Relaxed structures from a DFT study of these cases:
- an S vacancy with added 2 F near the interface of amorphous HfO2 on monolayer MoS2
- an S vacancy near the interface of amorphous HfO2 on monolayer MoS2

They can include metastable forms and reference structures, such as a clean host or a free molecule. Learned potentials proposed many of the starting structures, and made any amorphous part.

A periodic cell (F2H8Hf46Mo16O96S31, charge +2), relaxed in r2SCAN+rVV10:
199
Lattice="12.6898 0 0 0 10.9897 0 0 0 19.6023" pbc="T T T"
S 11.162 1.371 1.448
S 11.154 6.843 1.44
S 1.66 1.364 1.503
S 0.063 4.127 1.462
S 9.522 4.081 1.487
S 7.922 6.824 1.524
S 1.672 6.896 1.526
S 0.103 9.601 1.462
S 9.567 9.604 1.481
S 7.908 1.331 1.61
S 6.316 4.099 1.603
S 3.245 4.157 1.584
S 4.801 6.915 1.649
S 3.268 9.665 1.611
S 6.387 9.661 1.694
S 4.883 1.332 1.816
Mo 0.033 0.447 3.021
Mo 9.618 0.451 3.024
Mo 11.154 3.207 3.013
Mo 9.565 5.929 3.014
Mo 0.046 5.956 3.023
Mo 11.184 8.68 2.989
Mo 1.611 3.213 3.066
Mo 7.977 3.197 3.105
Mo 3.195 5.988 3.146
Mo 8.014 8.636 3.086
Mo 1.653 8.716 3.092
Mo 3.124 0.513 3.162
Mo 4.717 3.247 3.189
Mo 6.382 5.925 3.151
Mo 4.817 8.703 3.219
Mo 6.504 0.404 3.389
F 4.165 1.71 4.47
S 11.145 6.86 4.542
S 1.503 1.396 4.625
S 11.165 1.38 4.57
S 0.013 4.14 4.584
S 9.604 4.133 4.598
S 8.039 6.81 4.641
S 1.577 6.89 4.65
S 0.029 9.607 4.578
S 9.643 9.578 4.56
S 8.227 1.412 4.659
S 6.386 4.073 4.699
S 3.127 4.178 4.692
S 4.801 6.843 4.73
S 6.519 9.423 4.739
S 3.194 9.661 4.706
F 5.92 0.801 5.264
H 9.054 10.073 6.71
H 11.055 7.448 7.142
O 2.367 2.04 7.175
H 9.003 3.425 7.174
O 11.784 10.657 7.214
O 11.963 2.588 7.293
O 9.057 10.806 7.334
H 6.216 5.452 7.42
O 11.99 7.528 7.368
O 6.646 6.323 7.506
Hf 10.633 1.201 7.591
O 1.488 4.783 7.581
O 3.54 6.65 7.575
O 5.221 3.905 7.758
O 4.204 9.815 7.809
O 8.897 2.804 7.914
O 1.8 9.795 7.932
Hf 2.994 0.531 8.31
O 5.042 1.114 8.28
Hf 0.927 2.872 8.327
Hf 3.493 4.759 8.251
O 10.912 5.001 8.332
Hf 12.554 9.306 8.396
O 7.468 8.99 8.47
Hf 6.469 2.597 8.644
Hf -0.001 5.839 8.563
Hf 3.153 8.237 8.619
Hf 5.878 10.233 8.832
O 1.189 7.535 9.031
O 7.403 0.694 9.229
Hf 7.104 7.06 9.246
O 0.92 1.126 9.275
O 9.012 6.437 9.42
O 10.598 8.851 9.394
Hf 8.995 10.064 9.415
O 10.405 0.701 9.465
O 2.859 3.203 9.532
O 7.378 4.398 9.536
Hf 9.506 4.405 9.614
O 5.192 8.09 9.552
O 0.48 4.268 9.879
O 3.595 5.562 10.13
O 3.049 0.188 10.308
O 0.332 9.72 10.344
O 12.098 6.558 10.442
O 5.843 2.553 10.512
O 11.029 3.193 10.574
O 2.953 8.298 10.749
O 8.342 8.549 10.846
O 5.686 10.587 10.765
Hf 10.115 7.36 10.942
O 8.462 2.667 11.019
O 6.397 6.231 11.071
Hf 1.055 0.532 11.181
Hf 0.777 7.956 11.17
Hf 10.212 1.579 11.342
Hf 4.515 6.977 11.292
O 8.775 10.946 11.314
Hf 6.999 1.078 11.425
Hf 2.84 3.994 11.428
O 10.161 5.345 11.378
Hf 6.746 4.176 11.545
Hf 12.104 4.682 11.637
Hf 3.934 10.199 11.846
O 1.421 5.428 11.949
O 1.685 2.316 12.073
O 11.542 8.279 12.128
O 11.95 0.766 12.219
O 4.779 4.276 12.261
O 5.134 8.61 12.476
O 1.965 10.254 12.479
Hf 8.167 9.311 12.766
O 4.435 0.629 13.049
O 6.754 2.448 13.037
O 8.096 4.693 13.03
O 9.186 7.406 12.988
O 1.41 7.894 13.028
O 3.662 6.566 13.139
O 7.033 10.891 13.178
O 9.714 1.7 13.318
O 12.21 3.584 13.366
O 9.862 9.844 13.536
O 12.101 6.155 13.628
O 2.693 4.029 13.667
Hf 1.702 6.081 13.979
Hf 1.232 2.606 14.135
Hf 10.974 7.949 14.06
Hf 11.094 0.361 14.153
O 5.929 5.968 14.195
Hf 8.441 3.033 14.28
Hf 4.938 7.767 14.33
Hf 5.8 0.9 14.447
Hf 4.552 4.476 14.431
Hf 7.963 6.3 14.388
O 7.096 8.337 14.395
Hf 1.521 9.464 14.378
O 12.167 9.59 14.572
O 1.613 0.555 14.667
O 3.479 9.129 14.841
O 4.7 2.519 15.137
O 9.902 6.182 15.13
Hf 11.478 4.795 15.158
O 0.847 4.577 15.316
O 12.356 1.774 15.36
O 1.308 7.544 15.374
O 7.432 1.803 15.538
O 10.095 3.286 15.469
O 7.721 4.54 15.516
O 3.348 5.824 15.471
O 5.631 10.333 15.702
O 10.095 0.553 15.839
O 9.802 8.741 15.899
O 2.174 2.61 16.113
O 11.895 6.608 16.363
O 5.166 7.821 16.364
O 7.759 6.941 16.477
O 5.197 4.514 16.618
Hf 7.012 8.914 16.587
O 1.56 9.692 16.647
Hf 1.196 0.735 16.718
Hf 3.82 9.531 16.854
Hf 11.134 2.116 17.044
Hf 4.145 2.483 17.1
Hf 10.07 7.124 17.096
O 11.741 4.123 17.161
Hf 0.736 7.755 17.228
O 7.992 10.554 17.211
O 3.257 0.548 17.31
Hf 1.132 4.006 17.288
Hf 7.103 5.088 17.326
O 11.982 0.142 17.424
Hf 3.713 6.006 17.436
Hf 10.162 10.197 17.378
Hf 7.654 1.582 17.502
O 1.524 5.95 17.845
O 2.988 7.932 17.815
O 5.714 1.607 17.948
O 11.505 8.477 17.948
O 0.451 2.234 18.026
O 3.151 4.02 18.07
O 9.659 1.311 18.225
O 7.741 3.464 18.169
O 9.089 5.68 18.245
O 5.583 9.418 18.183
O 8.837 8.508 18.264
O 5.579 6.145 18.531
H 9.47 4.853 18.565
H 5.793 10.285 18.563
H 5.73 7.045 18.853
H 8.687 8.263 19.181

A periodic cell (F2H8Hf46Mo16O96S31, charge +2), relaxed in r2SCAN+rVV10:
199
Lattice="12.6898 0 0 0 10.9897 0 0 0 19.6023" pbc="T T T"
S 10.991 1.356 1.546
S 9.39 4.062 1.518
S 12.611 4.058 1.54
S 1.459 6.83 1.498
S 10.995 6.836 1.455
S 4.604 6.852 1.544
S 7.814 6.851 1.463
S 3.035 9.611 1.519
S 6.228 9.618 1.528
S 12.579 9.63 1.482
S 9.417 9.656 1.496
S 1.501 1.342 1.589
S 7.749 1.35 1.558
S 6.165 4.101 1.621
S 3.095 4.077 1.68
S 4.62 1.454 1.798
Mo 9.401 5.937 3.015
Mo 12.559 5.924 3.047
Mo 1.436 8.656 3.046
Mo 7.836 8.672 3.029
Mo 10.999 8.678 3.01
Mo 6.219 0.351 3.138
Mo 12.579 0.433 3.107
Mo 9.369 0.464 3.082
Mo 7.809 3.21 3.108
Mo 10.988 3.184 3.086
Mo 3.019 5.976 3.115
Mo 6.254 5.997 3.068
Mo 4.632 8.673 3.068
Mo 3.026 0.341 3.153
Mo 1.467 3.183 3.176
Mo 4.66 3.312 3.371
F 4.617 0.586 4.446
S 10.953 1.354 4.637
S 9.42 4.138 4.623
S 1.405 6.867 4.634
S 4.654 6.88 4.645
S 7.869 6.883 4.598
S 10.964 6.852 4.562
S 2.999 9.484 4.639
S 6.277 9.501 4.634
S 9.422 9.574 4.563
S 12.554 9.559 4.598
S 1.473 1.317 4.681
S 7.766 1.362 4.659
S 12.533 4.128 4.651
S 2.941 4.258 4.734
S 6.386 4.303 4.683
F 4.738 2.553 5.182
H 9.065 10.092 6.708
H 11.103 7.454 7.125
O 2.413 2.053 7.19
H 9.023 3.431 7.173
O 11.826 10.664 7.219
O 12.009 2.589 7.285
O 9.091 10.821 7.336
H 6.257 5.453 7.441
O 12.037 7.532 7.358
O 6.695 6.322 7.512
Hf 10.674 1.208 7.58
O 1.526 4.789 7.585
O 3.58 6.65 7.588
O 5.279 3.927 7.798
O 4.254 9.821 7.797
O 8.925 2.808 7.913
O 1.847 9.808 7.926
Hf 3.046 0.541 8.305
O 5.109 1.114 8.254
Hf 0.968 2.876 8.331
Hf 3.538 4.759 8.262
O 10.958 5.002 8.328
Hf 12.6 9.312 8.394
O 7.516 8.994 8.467
Hf 0.044 5.848 8.56
Hf 3.199 8.247 8.613
Hf 6.527 2.606 8.651
Hf 5.926 10.23 8.838
O 1.233 7.546 9.025
O 7.451 0.691 9.24
Hf 7.157 7.061 9.248
O 0.961 1.131 9.277
O 9.067 6.444 9.417
O 10.649 8.857 9.393
Hf 9.044 10.071 9.414
O 10.445 0.709 9.461
O 2.898 3.209 9.545
O 7.434 4.41 9.547
O 5.242 8.1 9.549
Hf 9.556 4.41 9.619
O 0.516 4.275 9.876
O 3.651 5.558 10.143
O 3.102 0.196 10.304
O 0.38 9.728 10.34
O 12.151 6.564 10.443
O 5.896 2.555 10.516
O 11.08 3.198 10.576
O 3 8.305 10.74
O 8.392 8.552 10.844
O 5.732 10.592 10.768
Hf 10.167 7.366 10.94
O 8.514 2.669 11.016
O 6.444 6.237 11.074
Hf 1.105 0.539 11.179
Hf 0.827 7.967 11.166
Hf 10.264 1.581 11.338
Hf 4.563 6.989 11.285
O 8.828 10.947 11.317
Hf 7.052 1.078 11.424
Hf 2.905 3.992 11.441
O 10.212 5.352 11.377
Hf 6.798 4.179 11.551
Hf 12.156 4.687 11.641
Hf 3.982 10.209 11.849
O 1.475 5.416 11.952
O 1.741 2.316 12.079
O 11.593 8.286 12.127
O 12.001 0.77 12.216
O 4.839 4.264 12.276
O 5.179 8.617 12.476
O 2.012 10.252 12.474
Hf 8.221 9.314 12.763
O 4.485 0.642 13.048
O 6.812 2.448 13.04
O 8.152 4.694 13.032
O 9.24 7.409 12.986
O 1.464 7.892 13.022
O 3.716 6.563 13.131
O 7.083 10.89 13.176
O 9.766 1.702 13.316
O 12.262 3.583 13.367
O 9.914 9.846 13.537
O 12.153 6.155 13.623
O 2.75 4.028 13.676
Hf 1.758 6.081 13.976
Hf 1.286 2.606 14.136
Hf 11.027 7.951 14.059
Hf 11.146 0.364 14.151
O 5.984 5.968 14.198
Hf 8.496 3.033 14.283
Hf 4.989 7.765 14.326
Hf 5.855 0.906 14.444
Hf 4.608 4.475 14.439
Hf 8.017 6.302 14.387
O 7.149 8.338 14.39
Hf 1.57 9.465 14.372
O 12.219 9.593 14.569
O 1.669 0.555 14.665
O 3.528 9.127 14.832
O 4.755 2.52 15.146
O 9.957 6.182 15.128
Hf 11.533 4.795 15.156
O 0.902 4.578 15.315
O 12.411 1.773 15.359
O 1.359 7.545 15.369
O 7.486 1.805 15.543
O 10.151 3.287 15.47
O 7.776 4.543 15.517
O 3.405 5.832 15.471
O 5.682 10.333 15.685
O 10.149 0.554 15.837
O 9.863 8.741 15.896
O 2.231 2.611 16.115
O 11.95 6.606 16.36
O 5.218 7.825 16.359
O 7.815 6.948 16.475
O 5.251 4.515 16.622
Hf 7.06 8.921 16.572
O 1.611 9.691 16.642
Hf 1.248 0.735 16.716
Hf 3.866 9.531 16.843
Hf 11.189 2.117 17.043
Hf 4.199 2.479 17.108
Hf 10.127 7.124 17.094
O 11.797 4.124 17.16
Hf 0.791 7.753 17.225
O 8.044 10.553 17.207
O 3.308 0.547 17.309
Hf 1.189 4.005 17.287
Hf 7.159 5.092 17.325
O 12.035 0.141 17.423
Hf 3.768 6.005 17.437
Hf 10.217 10.199 17.374
Hf 7.709 1.583 17.508
O 1.581 5.949 17.841
O 3.042 7.934 17.815
O 11.567 8.474 17.946
O 5.766 1.588 17.951
O 0.503 2.235 18.021
O 3.208 4.021 18.076
O 9.712 1.315 18.221
O 7.774 3.465 18.179
O 9.144 5.675 18.24
O 5.625 9.453 18.157
O 8.907 8.51 18.264
O 5.645 6.16 18.519
H 5.825 10.344 18.488
H 9.527 4.853 18.568
H 5.799 7.06 18.835
H 8.761 8.264 19.182

A periodic cell (F2H8Hf46Mo16O96S31), relaxed in r2SCAN+rVV10:
199
Lattice="12.6898 0 0 0 10.9897 0 0 0 19.6023" pbc="T T T"
S 10.949 6.855 1.448
S 10.944 1.381 1.547
S 9.348 4.079 1.518
S 12.566 4.076 1.536
S 1.412 6.854 1.478
S 4.556 6.884 1.52
S 7.771 6.875 1.452
S 2.992 9.644 1.492
S 6.18 9.654 1.516
S 9.367 9.682 1.49
S 12.533 9.656 1.468
S 1.453 1.363 1.58
S 7.701 1.369 1.557
S 6.121 4.114 1.603
S 3.049 4.094 1.654
S 4.573 1.487 1.777
Mo 12.52 5.947 3.038
Mo 9.357 5.957 3.012
Mo 1.398 8.682 3.029
Mo 7.784 8.697 3.022
Mo 10.954 8.701 3.002
Mo 2.982 0.364 3.139
Mo 6.166 0.378 3.138
Mo 9.327 0.482 3.085
Mo 12.528 0.451 3.099
Mo 7.762 3.225 3.11
Mo 10.946 3.211 3.093
Mo 2.974 5.996 3.095
Mo 6.206 6.018 3.052
Mo 4.587 8.702 3.055
Mo 1.425 3.195 3.167
Mo 4.614 3.349 3.354
F 4.561 0.602 4.444
S 10.909 1.372 4.646
S 9.369 4.159 4.63
S 1.368 6.892 4.619
S 4.603 6.905 4.625
S 7.816 6.904 4.585
S 10.922 6.875 4.558
S 2.951 9.509 4.633
S 6.225 9.524 4.635
S 9.373 9.589 4.559
S 12.516 9.578 4.589
S 1.423 1.331 4.681
S 7.716 1.384 4.665
S 12.499 4.155 4.656
S 2.908 4.28 4.726
S 6.325 4.327 4.675
F 4.698 2.566 5.186
H 9.017 10.1 6.683
H 11.203 7.45 7.007
O 2.443 2.062 7.236
H 9.002 3.418 7.156
O 12.024 2.582 7.329
O 11.859 10.665 7.251
O 9.113 10.793 7.346
H 6.262 5.45 7.429
O 12.095 7.526 7.368
Hf 10.689 1.199 7.548
O 6.692 6.319 7.529
O 1.541 4.777 7.609
O 3.598 6.633 7.613
O 5.3 3.917 7.814
O 4.273 9.807 7.811
O 8.918 2.815 7.915
O 1.869 9.795 7.953
Hf 3.066 0.537 8.31
O 5.131 1.103 8.262
Hf 0.992 2.865 8.349
Hf 3.55 4.737 8.262
O 10.981 4.994 8.343
Hf 12.625 9.303 8.404
O 7.529 8.981 8.474
Hf 6.549 2.602 8.645
Hf 0.062 5.834 8.568
Hf 3.219 8.232 8.627
Hf 5.944 10.22 8.84
O 1.259 7.527 9.054
O 7.467 0.679 9.243
O 0.987 1.119 9.297
Hf 7.169 7.046 9.254
O 10.439 0.718 9.443
O 9.081 6.44 9.422
O 10.67 8.853 9.407
Hf 9.063 10.065 9.405
O 2.939 3.205 9.578
O 7.447 4.414 9.556
Hf 9.574 4.405 9.613
O 5.259 8.089 9.565
O 0.554 4.272 9.908
O 3.656 5.566 10.147
O 3.126 0.189 10.314
O 12.159 6.557 10.448
O 0.403 9.714 10.357
O 5.918 2.546 10.515
O 11.092 3.196 10.582
O 3.022 8.303 10.759
O 8.406 8.545 10.848
O 5.753 10.581 10.774
Hf 10.18 7.36 10.94
O 8.528 2.658 11.011
O 6.462 6.231 11.088
Hf 1.128 0.53 11.19
Hf 0.844 7.948 11.176
Hf 10.28 1.573 11.323
Hf 4.581 6.975 11.294
O 8.845 10.937 11.314
Hf 7.072 1.072 11.42
Hf 2.902 4.005 11.436
O 10.224 5.346 11.381
Hf 6.811 4.17 11.549
Hf 12.167 4.684 11.64
Hf 3.999 10.195 11.849
O 1.478 5.442 11.966
O 1.754 2.311 12.09
O 11.608 8.275 12.131
O 12.015 0.765 12.207
O 4.847 4.266 12.27
O 5.203 8.61 12.482
O 2.036 10.249 12.487
Hf 8.232 9.307 12.761
O 6.825 2.443 13.036
O 8.167 4.688 13.028
O 9.253 7.403 12.988
O 1.479 7.894 13.035
O 4.502 0.627 13.051
O 3.728 6.561 13.139
O 7.104 10.889 13.177
O 9.78 1.7 13.304
O 12.279 3.585 13.371
O 9.927 9.842 13.527
O 12.168 6.159 13.645
O 2.757 4.032 13.68
Hf 1.764 6.082 13.989
Hf 11.155 0.364 14.145
Hf 1.299 2.603 14.141
Hf 11.035 7.95 14.061
O 5.998 5.965 14.191
Hf 8.511 3.026 14.279
Hf 5.004 7.762 14.331
Hf 5.87 0.898 14.445
Hf 4.617 4.476 14.437
Hf 8.033 6.296 14.388
O 7.165 8.33 14.392
Hf 1.58 9.463 14.383
O 12.23 9.595 14.56
O 1.686 0.549 14.668
O 3.534 9.11 14.838
O 4.763 2.514 15.132
O 9.974 6.179 15.13
Hf 11.545 4.788 15.169
O 0.915 4.573 15.322
O 12.423 1.769 15.352
O 1.349 7.543 15.379
O 7.5 1.8 15.537
O 10.162 3.281 15.464
O 7.788 4.537 15.505
O 3.417 5.835 15.473
O 5.689 10.313 15.666
O 10.159 0.547 15.819
O 9.893 8.726 15.881
O 2.242 2.605 16.11
O 11.966 6.572 16.396
O 5.227 7.812 16.361
O 7.83 6.939 16.47
O 5.266 4.51 16.6
Hf 7.066 8.905 16.582
O 1.62 9.685 16.647
Hf 1.256 0.729 16.718
Hf 3.877 9.524 16.846
Hf 11.201 2.102 17.041
Hf 4.212 2.474 17.097
Hf 10.147 7.122 17.102
O 11.81 4.104 17.161
Hf 0.801 7.744 17.242
O 8.055 10.541 17.173
O 3.321 0.541 17.297
Hf 1.203 3.996 17.293
Hf 7.181 5.078 17.322
O 12.05 0.133 17.414
Hf 3.784 6 17.442
Hf 10.235 10.196 17.363
Hf 7.723 1.566 17.505
O 1.601 5.939 17.842
O 3.049 7.926 17.804
O 5.777 1.579 17.923
O 11.579 8.476 17.934
O 0.521 2.225 18.015
O 7.802 3.448 18.149
O 3.226 4.014 18.056
O 5.632 9.451 18.141
O 9.723 1.292 18.201
O 9.155 5.663 18.219
O 8.919 8.512 18.249
O 5.661 6.11 18.502
H 5.827 10.326 18.511
H 9.534 4.87 18.617
H 5.823 6.934 18.977
H 8.785 8.32 19.183

A periodic cell (F2H8Hf46Mo16O96S31, charge -2, net moment 2 μB), relaxed in r2SCAN+rVV10:
199
Lattice="12.6898 0 0 0 10.9897 0 0 0 19.6023" pbc="T T T"
S 1.947 9.674 1.302
S 0.279 1.497 1.377
S 3.581 1.492 1.41
S 1.957 4.221 1.38
S 0.342 6.949 1.378
S 3.582 6.963 1.408
S 11.405 9.773 1.435
S 11.427 4.227 1.484
S 5.177 4.255 1.482
S 9.853 6.991 1.534
S 5.165 9.755 1.468
S 6.741 1.518 1.565
S 9.837 1.531 1.584
S 8.301 4.265 1.583
S 6.757 7.026 1.569
S 8.274 9.803 1.554
Mo 1.894 0.529 2.809
Mo 1.954 6.053 2.932
Mo 0.363 8.803 2.901
Mo 3.534 8.818 2.949
Mo 5.112 0.535 3.028
Mo 11.482 0.591 3.036
Mo 0.388 3.313 2.979
Mo 3.541 3.373 2.953
Mo 5.12 6.084 3.037
Mo 11.486 6.075 3.015
Mo 6.706 3.362 3.112
Mo 9.893 3.353 3.125
Mo 8.308 6.088 3.131
Mo 6.685 8.846 3.083
Mo 9.882 8.835 3.052
Mo 8.294 0.606 3.153
F 3.752 1.74 4.228
S 1.933 9.759 4.436
S 0.503 1.47 4.505
S 1.969 4.233 4.514
S 0.42 7.003 4.49
S 3.49 7.006 4.521
S 11.529 9.71 4.527
S 5.058 4.268 4.594
S 11.552 4.264 4.594
S 6.668 7.014 4.636
S 9.94 7.01 4.633
S 5.042 9.732 4.593
S 8.285 9.72 4.635
S 6.638 1.491 4.655
S 9.959 1.506 4.693
S 8.294 4.262 4.695
F 3.335 0.271 6.15
H 9.023 10.09 6.694
H 11.461 7.513 7.022
H 9.205 3.386 7.159
O 12.235 10.686 7.229
O 9.502 10.616 7.344
O 2.961 2.513 7.427
O 12.296 2.547 7.36
O 12.35 7.549 7.398
Hf 10.971 1.148 7.469
H 6.558 5.407 7.452
O 7.053 6.239 7.564
O 1.76 4.829 7.657
O 3.919 6.474 7.715
O 5.641 3.842 7.84
O 9.158 2.776 7.915
O 4.622 9.692 7.879
O 2.2 9.683 7.981
Hf 3.401 0.552 8.062
O 5.481 1.052 8.228
Hf 3.816 4.522 8.273
O 11.249 4.965 8.346
Hf 1.251 2.909 8.402
Hf 0.287 9.318 8.389
O 7.84 8.919 8.503
Hf 0.317 5.857 8.585
Hf 3.537 8.142 8.632
Hf 6.899 2.55 8.653
Hf 6.256 10.166 8.862
O 1.546 7.497 9.096
O 7.803 0.624 9.243
O 1.381 1.063 9.156
Hf 7.489 6.968 9.29
O 10.737 0.695 9.383
Hf 9.39 9.998 9.399
O 9.412 6.411 9.466
O 10.999 8.815 9.462
O 7.768 4.401 9.588
Hf 9.891 4.365 9.638
O 5.604 8.006 9.611
O 3.167 3.188 9.76
O 0.785 4.271 9.908
O 3.47 0.102 10.239
O 4.048 5.463 10.209
O 0.713 9.729 10.357
O 6.259 2.497 10.528
O 12.475 6.539 10.512
O 11.411 3.157 10.602
O 3.343 8.246 10.763
O 6.103 10.531 10.796
O 8.725 8.502 10.881
O 8.867 2.612 10.997
Hf 10.508 7.327 10.973
Hf 1.545 0.526 11.092
O 6.805 6.18 11.158
Hf 1.156 7.968 11.18
Hf 10.638 1.505 11.292
Hf 4.915 6.927 11.291
O 9.196 10.889 11.314
Hf 7.426 1.022 11.413
O 10.545 5.304 11.409
Hf 3.295 3.995 11.543
Hf 7.157 4.115 11.575
Hf 12.49 4.653 11.666
Hf 4.315 10.154 11.801
O 1.803 5.365 12.012
O 2.099 2.26 12.132
O 12.375 0.736 12.165
O 11.941 8.27 12.163
O 5.238 4.175 12.371
O 5.506 8.573 12.501
O 2.351 10.225 12.458
Hf 8.574 9.27 12.778
O 4.824 0.574 13.039
O 7.195 2.38 13.039
O 9.601 7.366 13.021
O 1.834 7.854 13.032
O 8.513 4.645 13.053
O 4.072 6.481 13.153
O 7.439 10.841 13.176
O 10.134 1.671 13.282
O 12.614 3.553 13.403
O 10.266 9.816 13.543
O 3.103 3.991 13.748
O 12.501 6.133 13.675
Hf 2.1 6.049 14.011
Hf 11.513 0.34 14.115
Hf 1.642 2.56 14.149
Hf 11.382 7.925 14.085
O 6.347 5.936 14.24
Hf 8.866 2.978 14.28
Hf 5.331 7.718 14.333
Hf 6.19 0.856 14.423
Hf 8.38 6.257 14.411
O 7.506 8.287 14.404
Hf 1.925 9.437 14.37
Hf 4.966 4.449 14.49
O 12.581 9.578 14.556
O 2.055 0.513 14.674
O 3.863 9.058 14.851
O 5.109 2.467 15.144
Hf 11.89 4.752 15.196
O 10.316 6.137 15.162
O 0.088 1.718 15.351
O 1.257 4.549 15.354
O 1.652 7.52 15.38
O 7.849 1.744 15.518
O 10.512 3.232 15.472
O 8.137 4.495 15.52
O 3.757 5.828 15.504
O 6.023 10.273 15.652
O 10.53 0.498 15.804
O 10.268 8.676 15.886
O 2.592 2.572 16.125
O 5.564 7.781 16.369
O 12.312 6.506 16.451
O 8.182 6.912 16.508
O 5.611 4.464 16.603
Hf 7.39 8.865 16.584
O 1.968 9.653 16.644
Hf 1.614 0.691 16.72
Hf 4.222 9.491 16.849
Hf 11.558 2.051 17.038
Hf 4.554 2.433 17.109
Hf 10.502 7.09 17.129
O 8.415 10.477 17.144
O 12.156 4.046 17.179
O 3.671 0.501 17.3
Hf 1.556 3.962 17.319
Hf 7.531 5.026 17.337
Hf 1.154 7.715 17.262
O 12.414 0.096 17.419
Hf 10.608 10.155 17.366
Hf 8.072 1.499 17.474
Hf 4.121 5.976 17.477
O 3.385 7.904 17.799
O 6.13 1.524 17.887
O 1.956 5.911 17.865
O 11.96 8.451 17.924
O 0.883 2.182 18.011
O 8.16 3.379 18.117
O 3.575 3.978 18.067
O 5.994 9.422 18.136
O 10.077 1.226 18.174
O 9.503 5.608 18.224
O 9.356 8.512 18.314
O 5.983 6.027 18.503
H 6.178 10.281 18.543
H 9.902 4.838 18.646
H 6.18 6.693 19.181
H 9.319 8.312 19.257
